Task: estimate the LDA on r²SCAN+rVV10 geometries result for Al substituting for Zn at the 180° domain wall on (11-20) in wurtzite ZnO (armchair 180° wall, charge state +1, A = 116 Å² per defect, wall moved as a whole and held flat) (remark: not checked against measurements; uncorrected for its images' field, which can attract the wall).
Answer: Eb (wall step through the defect, easier direction) 1.093 eV, Ea for the wall step through the defect, harder direction 1.094 eV, overall migration barrier of the domain wall past the defect in the easier direction 1.106 eV and maximum cumulative energy rise as the domain wall passes the defect, harder direction 1.106 eV

Task: estimate the r²SCAN+rVV10 result for N in place of O at the 180° domain wall on (010) in polar orthorhombic (Pca21) HfO2 (with the tetragonal pattern reversed and the polar layers in register, which is locally Pbca, charge -1, defect at (0.25, 0.25, 0.25) of the non-polar parent's cell, 4-fold O site, one defect per 53 Å² of wall, wall moving with oxygen crossing the cation plane) (remark: not checked against measurements; uncorrected for its images' field, which can attract the wall).
Answer: Eb (wall step through the defect, easier direction) 0.853 eV, Ea for the wall step through the defect, harder direction 0.863 eV, overall migration barrier of the domain wall past the defect in the easier direction 0.934 eV and maximum cumulative energy rise as the domain wall passes the defect, harder direction 0.938 eV

Task: estimate the PBEsol on r²SCAN+rVV10 geometries result for H⁺ bound to O at the 180° (010) domain wall in orthorhombic Pca2_1 HfO2 (sign-flipped tetragonal distortion, zero polar-layer shift, Pbca-like at the wall, q = +1, defect at x = 0.25, y = 0.75, z = 0.25 of the nonpolar parent cell, 3-fold O site, areal density 1/(53 Å²) on the wall, wall migration with oxygen passing through the plane of cations) (remark: not checked against measurements; uncorrected for its images' field, which can attract the wall).
Answer: Eb (wall step through the defect, easier direction) 0.773 eV, Ea for the wall step through the defect, harder direction 0.813 eV, overall migration barrier of the domain wall past the defect in the easier direction 0.907 eV and maximum cumulative energy rise as the domain wall passes the defect, harder direction 0.922 eV

Q: What does r²SCAN on r²SCAN+rVV10 geometries give for zirconium substituted on the hafnium site at the 180° domain wall on (010) in ferroelectric Pca2_1 HfO2 (with the tetragonal pattern reversed and the polar layers in register, which is locally Pbca, charge 0, defect at (0, 0, 0) of the non-polar parent's cell, one defect per 53 Å² of wall, wall moving with oxygen staying in its cation tetrahedron) (remark: not checked against measurements)?
A: The Eb (wall step through the defect, easier direction) is 2.040 eV, the Ea for the wall step through the defect, harder direction is 2.046 eV, the overall migration barrier of the domain wall past the defect in the easier direction is 2.065 eV, the maximum cumulative energy rise as the domain wall passes the defect, harder direction is 2.065 eV and the domain-wall motion barrier without the defect, for the same wall area is 2.063 eV.

Task: estimate the HSE06 on r²SCAN+rVV10 geometries result for Hf substituting for Nb at a (11-20)-oriented 180° domain wall in R3c LiNbO3 (Y-wall, charge state -1, defect site (0, 0, 0) in rhombohedral coordinates of the non-polar reference structure, 82 Å² wall area per defect) (remark: not checked against measurements; uncorrected for its images' field, which can attract the wall).
Answer: Eb (wall step through the defect, easier direction) 0.124 eV, Ea for the wall step through the defect, harder direction 0.125 eV, overall migration barrier of the domain wall past the defect in the easier direction 0.314 eV and maximum cumulative energy rise as the domain wall passes the defect, harder direction 0.314 eV

Q: What does r²SCAN+rVV10 give for Zr substituting for Al at the 180° domain wall on (21-30) in wurtzite AlN (IDB*-type boundary kinked every 2½ cells, advancing by displacement of its kinks, defect in the +1 charge state, 82 Å² of wall per defect) (remark: not checked against measurements; uncorrected for its images' field, which can attract the wall)?
A: The Eb (wall step through the defect, easier direction) is 0.704 eV, the Ea for the wall step through the defect, harder direction is 0.716 eV, the overall migration barrier of the domain wall past the defect in the easier direction is 1.114 eV and the maximum cumulative energy rise as the domain wall passes the defect, harder direction is 1.116 eV.

Q: What does r²SCAN+rVV10 give for La in place of Hf paired with a vacancy of O at the 180° domain wall on (100) in polar orthorhombic (Pca21) HfO2 (with the tetragonal pattern kept and the polar layers in register, charge +1, defect at (0.5, 0, 0.5) and (0.25, -0.25, 0.25) of the non-polar parent's cell, 3-fold O site, one defect per 51 Å² of wall, wall moving with oxygen staying in its cation tetrahedron) (remark: not checked against measurements; the defect changes its form as the wall passes; a layer can be half reversed, so the wall's places are only nominal; the wall slides freely from some places; the fixed cell favours places midway through a step; depends on the cell's width; uncorrected for its images' field, which can attract the wall)?
A: The Eb (wall step through the defect, easier direction) is 0.184 eV, the Ea for the wall step through the defect, harder direction is 0.531 eV, the overall migration barrier of the domain wall past the defect in the easier direction is 0.723 eV and the maximum cumulative energy rise as the domain wall passes the defect, harder direction is 1.633 eV.

Task: estimate the HSE06 on r²SCAN+rVV10 geometries result for yttrium substituted on the hafnium site at the 180° domain wall on (010) in ferroelectric Pca2_1 HfO2 (with the tetragonal pattern reversed and the polar layers in register, which is locally Pbca, at +1% biaxial strain across the polar axis, charge -1, defect at (0, 0, 0) of the non-polar parent's cell, one defect per 53 Å² of wall, wall moving with oxygen crossing the cation plane) (remark: not checked against measurements; uncorrected for its images' field, which can attract the wall).
Answer: Eb (wall step through the defect, easier direction) 1.079 eV, Ea for the wall step through the defect, harder direction 1.087 eV, overall migration barrier of the domain wall past the defect in the easier direction 1.079 eV and maximum cumulative energy rise as the domain wall passes the defect, harder direction 1.087 eV

Q: What does r²SCAN+rVV10 give for an aluminum vacancy located in the (10-10) 180° domain wall of wurtzite-structure AlN (zigzag IDB*, defect charge -3 e, 1 defect/185 Å² of domain wall, wall constrained to stay flat while moving) (remark: not checked against measurements; uncorrected for its images' field, which can attract the wall)?
A: The Eb (wall step through the defect, easier direction) is 4.084 eV, the Ea for the wall step through the defect, harder direction is 5.132 eV, the overall migration barrier of the domain wall past the defect in the easier direction is 6.748 eV and the maximum cumulative energy rise as the domain wall passes the defect, harder direction is 6.748 eV.

Task: estimate the HSE06 on r²SCAN+rVV10 geometries result for Y substituting for Al at the 180° domain wall on (10-10) in wurtzite AlN (zigzag IDB* held planar during migration, +2% biaxial strain normal to the polar axis, one defect in charge state 0 per 93 Å² of boundary) (remark: not checked against measurements).
Answer: Eb (wall step through the defect, easier direction) 2.529 eV, Ea for the wall step through the defect, harder direction 2.733 eV, overall migration barrier of the domain wall past the defect in the easier direction 2.646 eV, maximum cumulative energy rise as the domain wall passes the defect, harder direction 2.733 eV and domain-wall motion barrier without the defect, for the same wall area 2.491 eV

Task: estimate the HSE06 on r²SCAN+rVV10 geometries result for Mg in place of Al at the 180° domain wall on (21-30) in wurtzite AlN (an IDB* with a kink every 2½ cells, whose step moves those kinks, charge -1, one defect per 123 Å² of wall) (remark: not checked against measurements; uncorrected for its images' field, which can attract the wall).
Answer: Eb (wall step through the defect, easier direction) 1.200 eV, Ea for the wall step through the defect, harder direction 1.208 eV, overall migration barrier of the domain wall past the defect in the easier direction 1.566 eV and maximum cumulative energy rise as the domain wall passes the defect, harder direction 1.603 eV

Task: estimate the PBEsol on r²SCAN+rVV10 geometries result for C in place of N at the 180° domain wall on (10-10) in wurtzite AlN (the zigzag inversion boundary IDB*, at -2% biaxial strain across the polar axis, charge -1, one defect per 92 Å² of wall, wall moving held flat) (remark: not checked against measurements; uncorrected for its images' field, which can attract the wall).
Answer: Eb (wall step through the defect, easier direction) 3.342 eV, Ea for the wall step through the defect, harder direction 3.495 eV, overall migration barrier of the domain wall past the defect in the easier direction 3.627 eV and maximum cumulative energy rise as the domain wall passes the defect, harder direction 3.645 eV